{"compound": "AlFeHf", "space_group": "Cmcm, orthorhombic", "system": "(112) facet", "method": "r2SCAN", "surface energy [J/m²]": 2.26}
{"compound": "Al₅Lu₃O₁₂", "space_group": "Ia3̄d, cubic", "system": "(100) facet", "method": "r2SCAN", "surface energy [J/m²]": 2.00}
{"compound": "Rh₂Sr₂Sb", "space_group": "C2/c, monoclinic", "system": "(201̄) facet", "method": "r2SCAN", "surface energy [J/m²]": 0.90}
{"compound": "Zn₂Hg₃Cu₁₀Ge₅S₂₀", "space_group": "C2, monoclinic", "system": "(001) facet", "method": "r2SCAN", "surface energy [J/m²]": 0.46}
{"compound": "inverse spinel In₂MgS₄", "space_group": "Imma, orthorhombic", "system": "(103) facet", "method": "r2SCAN", "surface energy [J/m²]": 0.59}
{"compound": "Y₂O₅Te", "space_group": "P2₁/c, monoclinic", "system": "(211̄) facet", "method": "r2SCAN", "surface energy [J/m²]": 0.75}
{"compound": "NiZrH₃", "space_group": "Cmcm, orthorhombic", "system": "(021) facet, no spin", "method": "r2SCAN", "surface energy [J/m²]": 1.36}
{"compound": "TiAl₄O₈", "space_group": "C2/m, monoclinic", "system": "(201̄) facet", "method": "r2SCAN", "surface energy [J/m²]": 1.05}
{"compound": "AgPt5Se8", "space_group": "F-43m", "system": "(211) surface", "method": "r2SCAN", "surface energy [J/m²]": 0.64}
{"compound": "Cu₁₆PbCa₇S₁₆", "space_group": "P3̄m1, trigonal", "system": "(011̄2) facet", "method": "r2SCAN", "surface energy [J/m²]": 0.45}
{"compound": "ZrBiO₄", "space_group": "P2/c, monoclinic", "system": "(001) facet", "method": "r2SCAN", "remark": "may be polar", "surface energy [J/m²]": 0.74}
{"compound": "Pb₂Cd₇", "space_group": "R3̄m, rhombohedral", "system": "(101̄4) facet", "method": "r2SCAN", "remark": "perhaps lowered by a distortion", "surface energy [J/m²]": 0.44}
{"compound": "PdNb₂Ta", "space_group": "Cmmm, orthorhombic", "system": "(113) facet", "method": "r2SCAN", "surface energy [J/m²]": 2.34}
{"compound": "CrV", "space_group": "Pm3̄m, cubic", "system": "(211) facet, no spin", "method": "PBEsol", "surface energy [J/m²]": 3.50}
{"compound": "MoScGe", "space_group": "Pnma, orthorhombic", "system": "(102) facet", "method": "r2SCAN", "surface energy [J/m²]": 2.08}
{"compound": "SnInS₃", "space_group": "P3̄1m, trigonal", "system": "(0001) facet", "method": "r2SCAN+rVV10", "surface energy [J/m²]": 0.12}
{"compound": "PbLi₂GeS₄", "space_group": "I4̄2m, tetragonal", "system": "(001) facet", "method": "r2SCAN", "surface energy [J/m²]": 0.47}
{"compound": "InNb₆Ta", "space_group": "Pm3̄, cubic", "system": "(110) facet", "method": "r2SCAN", "surface energy [J/m²]": 2.49}
{"compound": "Tc₂NbZr", "space_group": "Fm3̄m, cubic", "system": "(111) facet", "method": "r2SCAN", "surface energy [J/m²]": 2.87}
{"compound": "Co17Ni12", "space_group": "I-43m", "system": "(110) surface", "method": "r2SCAN", "surface energy [J/m²]": 2.22}
{"compound": "La₄SrSi₃O₁₃", "space_group": "P3̄, trigonal", "system": "(011̄2) facet", "method": "r2SCAN", "surface energy [J/m²]": 1.08}
{"compound": "Zr₄BN₂", "space_group": "Cmcm, orthorhombic", "system": "(023) facet", "method": "r2SCAN", "surface energy [J/m²]": 1.99}
{"compound": "Ru₃YSi₂", "space_group": "P6/mmm, hexagonal", "system": "(213̄1) facet", "method": "r2SCAN", "surface energy [J/m²]": 2.02}
{"compound": "GaTa₄B", "space_group": "P4/mcc, tetragonal", "system": "(102) facet", "method": "r2SCAN", "surface energy [J/m²]": 2.93}
{"compound": "SO₃", "space_group": "P2₁/c, monoclinic", "system": "(103̄) facet", "method": "r2SCAN+rVV10", "surface energy [J/m²]": 0.13}
{"compound": "Al₃Ir", "space_group": "P6₃/mmc, hexagonal", "system": "(213̄0) facet", "method": "r2SCAN", "surface energy [J/m²]": 1.38}
{"compound": "Ti₅LiTe₁₀", "space_group": "P1̄, triclinic", "system": "(011̄) facet, another cut", "method": "r2SCAN+rVV10", "surface energy [J/m²]": 0.25}
{"compound": "Sn₂Cd₂Sb₃P", "space_group": "C2, monoclinic", "system": "(100) facet", "method": "r2SCAN", "surface energy [J/m²]": 0.47}
{"compound": "PbSrBr₂F₂", "space_group": "P4mm, tetragonal", "system": "(113) facet", "method": "r2SCAN", "surface energy [J/m²]": 0.33}
{"compound": "Hf₂Y₂N₃", "space_group": "R3̄m, rhombohedral", "system": "(101̄7) facet", "method": "r2SCAN", "surface energy [J/m²]": 1.32}
{"compound": "Hg₄Cs₃", "space_group": "C2/m, monoclinic", "system": "(201̄) facet", "method": "r2SCAN+rVV10", "surface energy [J/m²]": 0.19}
{"compound": "AlPt₃Ni₁₂", "space_group": "P4/mmm, tetragonal", "system": "(001) facet", "method": "r2SCAN", "surface energy [J/m²]": 2.35}